Simulation summary

formula, case, theory, remark, result
amorphous InGaZnO4 of low density (4.75 g/cm³), "O atom (bonded to 1 In and 2 Zn at 1.92 to 2.05 Å), defect-free, quenched sample 6", DFT-r2SCAN, such values missed their lab check; a learned potential made the glass, quadrupole coupling C_Q of ¹⁷O 5.46 MHz; field-gradient asymmetry η 0.49
amorphous In-Ga-Zn-O (In:Ga:Zn = 3:1:1), "O atom (bonded to 1 In, 2 Ga and 1 Zn; 3.20 Å from the defect) at an O vacancy holding two H (charge +2; as one H on metal and a hydroxyl; the missing O was bonded to 3 In and 1 Ga; nearest metals Ga at 1.7 Å, In at 2.3 Å, In at 2.6 Å, In at 2.9 Å and In at 3.3 Å)", LAK on r2SCAN geometries, such values missed their lab check; a learned potential made the glass, quadrupole coupling C_Q of ¹⁷O 4.31 MHz
amorphous InGaO_x (In/Ga = 3/1), "O atom (bonded to 4 In; 3.15 Å from the defect) at an O vacancy (charge +2; the missing O was bonded to 4 In and 1 Ga; nearest metals Ga at 2.2 Å, In at 2.2 Å, In at 2.4 Å, In at 2.5 Å and In at 2.6 Å)", HSE06 on r2SCAN geometries, such values missed their lab check; a learned potential made the glass; includes a lasting rearrangement of the glass, quadrupole coupling C_Q of ¹⁷O 2.10 MHz
amorphous In-Ga-Zn-O (In:Ga:Zn = 1:2:1), "O atom (bonded to 2 In and 1 Ga at 1.86 to 2.08 Å), defect-free, melt-quenched sample 2", LAK on r2SCAN geometries, such values missed their lab check; a learned potential made the glass, quadrupole coupling C_Q of ¹⁷O 4.25 MHz
amorphous In-Ga-Zn-O (In:Ga:Zn = 4:1:1), "O atom (bonded to 3 In and 1 Zn; 3.91 Å from the defect) at an O vacancy holding one H (charge -1; as H on metal; the missing O was bonded to 2 In and 1 Ga; nearest metals In at 1.7 Å, In at 1.8 Å, In at 2.1 Å, In at 3.0 Å and In at 3.6 Å)", DFT-r2SCAN, "such values missed their lab check; a learned potential made the glass; it may ionize in a larger cell; metals trap two of the electrons, and in HSE06 such forms are almost never as stable as charge +1", quadrupole coupling C_Q of ¹⁷O 2.42 MHz; field-gradient asymmetry η 0.85
amorphous In-Ga-Zn-O (In:Ga:Zn = 3:1:2), "O atom (bonded to 2 In and 1 Ga at 1.87 to 2.23 Å), defect-free, melt-quenched sample 3", LAK on r2SCAN geometries, such values missed their lab check; a learned potential made the glass, quadrupole coupling C_Q of ¹⁷O 4.88 MHz
amorphous In-Ga-Zn-O (In:Ga:Zn = 10:1:1), "O atom (bonded to 4 In at 2.09 to 2.46 Å), defect-free, melt-quenched sample 1", HSE06 on r2SCAN geometries, "such values missed their lab check; a learned potential made the glass; the sign means little, as η is near 1", quadrupole coupling C_Q of ¹⁷O -2.39 MHz
amorphous In-Ga-Zn-O (In:Ga:Zn = 2:1:2), "O atom (bonded to 1 In and 3 Zn at 1.95 to 2.20 Å), defect-free, melt-quenched sample 3", DFT-r2SCAN, "such values missed their lab check; a learned potential made the glass; the sign means little, as η is near 1", quadrupole coupling C_Q of ¹⁷O 1.87 MHz; field-gradient asymmetry η 0.94
amorphous In-Ga-Zn oxide (In:Ga:Zn = 1:3:6), "O atom (bonded to 1 Ga and 2 Zn; 1.92 Å from the defect) at an O vacancy (charge +2; the missing O was bonded to 1 Ga and 3 Zn; nearest metals Zn at 2.1 Å, Zn at 2.4 Å, Ga at 2.5 Å, Ga at 2.9 Å and Zn at 3.2 Å)", DFT-r2SCAN, such values missed their lab check; a learned potential made the glass; the structure isn't a minimum in HSE06; includes a lasting rearrangement of the glass, quadrupole coupling C_Q of ¹⁷O 5.08 MHz; field-gradient asymmetry η 0.41
amorphous In-Ga-Zn-O (In:Ga:Zn = 5:1:6), "O atom (bonded to 2 In and 2 Zn at 2.02 to 2.19 Å), defect-free, melt-quenched sample 1", DFT-r2SCAN, such values missed their lab check; a learned potential made the glass, quadrupole coupling C_Q of ¹⁷O 2.38 MHz; field-gradient asymmetry η 0.60
amorphous InGaO_x (In/Ga = 1/5), "O atom (bonded to 1 In and 2 Ga; 3.92 Å from the defect) at an O vacancy holding one H (charge +1; as H on metal; the missing O was bonded to 1 In and 3 Ga; nearest metals Ga at 2.0 Å, In at 2.3 Å, Ga at 2.4 Å, Ga at 2.9 Å and In at 3.6 Å)", HSE06 on r2SCAN geometries, such values missed their lab check; a learned potential made the glass, quadrupole coupling C_Q of ¹⁷O 6.63 MHz
amorphous GaZnO_x (Ga/Zn = 2/1), "O atom (bonded to 2 Ga and 1 Zn; 3.01 Å from the defect) at an O vacancy (charge 0; the missing O was bonded to 3 Ga; nearest metals Ga at 1.6 Å, Ga at 1.7 Å, Ga at 2.4 Å, Ga at 2.8 Å and Zn at 3.1 Å)", HSE06 on r2SCAN geometries, such values missed their lab check; a learned potential made the glass; includes a lasting rearrangement of the glass, quadrupole coupling C_Q of ¹⁷O 5.29 MHz